[r2SCAN] Ti2Fe3Ir [P6_3/mmc, hexagonal]: magnetic moment = 0.89 μB per atom
[r2SCAN] PdGeTeO6 [P-31c, trigonal]: electron mass (in the ab plane) = 2.8 m_e, electron mass (along c) = 3.0 m_e
[r2SCAN shifted to the HSE06 gap] NaCuTe [P4/nmm, tetragonal]: refractive index at long wavelengths = 2.71, electronic permittivity = 7.35, refractive index at 589 nm = 3.09, birefringence at long wavelengths = 0.090, birefringence at 589 nm = 0.065, onset of direct absorption at 1 per μm = 1.75 eV
[r2SCAN] CaPd2GaGe [P4/nmm, tetragonal]: bulk modulus = 97 GPa
[r2SCAN] Hf3Ni12Sn [P4/mmm, tetragonal]: unscreened plasma energy of free electrons = 2.11 eV, least unscreened plasma energy over polarisations = 1.48 eV, lowest plasmon = 15.73 eV, sunlight absorbed by an opaque piece = 40 %, daylight through a 10 nm film = 14 %, width of hyperbolic range = 0.00 eV
[r2SCAN] VIrAl2 [P4/mmm, tetragonal]: mean Bader basin volume (V) = 14.6 Å³, mean Bader basin volume (Ir) = 25.1 Å³, mean Bader basin volume (Al) = 8.5 Å³
[r2SCAN] BaNi2S3 [P4_12_12, tetragonal]: field gradient Vzz (Ba) = 3.04 ×10²¹ V/m², field gradient's asymmetry (Ba) = 0.41, quadrupole coupling size (Ba) = 17.4 MHz, highest NQR line (Ba) = 8.92 MHz, field gradient Vzz (Ni) = -9.89 ×10²¹ V/m², field gradient's asymmetry (Ni) = 0.69
[r2SCAN+rVV10] US4I [P-1, triclinic]: sizes of spin moments (with spin-orbit coupling, U) = 1.18 μB, net spin moment (with spin-orbit coupling) = 0.98 μB per formula unit
[HSE06] Sr2NiSbN [P4/mmm]: calculated band gap = 0.00 eV
[HSE06] K4EuGe2Se6 [C2]: calculated band gap = 2.09 eV
[r2SCAN+U shifted to the HSE06 gap] MgMn3F8 [Pm-3m, cubic]: refractive index at long wavelengths = 1.52, electronic permittivity = 2.30, refractive index at 589 nm = 1.53, Abbe number = 81, onset of direct absorption at 1 per μm = 6.74 eV, calculated onset above band gap = 1.26 eV
[r2SCAN] Ca2Pt3CuSn4 [P-4m2]: states at Fermi level with spin-orbit coupling = 0.40 per eV per atom
[r2SCAN] L10 MnGa [P4/mmm]: magnetic moment = 0.00 μB per atom
[r2SCAN+rVV10] GaCr2Te4 [Fd-3m, cubic]: magnetic moment = 0.96 μB per atom
[r2SCAN] Co2ZnGe [P4/mmm, tetragonal]: formation energy = 0.01 eV per atom
[r2SCAN] Hf4CoC2 [Cmcm, orthorhombic]: mean Bader charge (Hf) = 1.60 e, mean Bader charge (Co) = -2.03 e, mean Bader charge (C) = -2.18 e